First-principles data

| Compound | Space group | Case | Functional | Result |
|---|---|---|---|---|
| Hf8N9 | R-3m | (0001) surface | r²SCAN | work function 5.94 eV |
| KPdTe | P4/nmm | - | r2SCAN+rVV10 | volume 27.6 Å³/atom |
| Pa₉Sc | P4/nmm | - | PBEsol | volume 23.5 Å³/atom |
| CuGaSe2, doped with 10^20.7 cm⁻³ Zn, grown at 950 °C with anion share 1 and copper share 1 and 10^−2 bar of hydrogen, annealed at 400 °C | - | - | VASP (PBEsol) | log10 of the holes per cm³ 21.07; acceptor level 0.0408 eV; log10 of the compensating charge per cm³ 20.16; supersaturation -0.307 eV |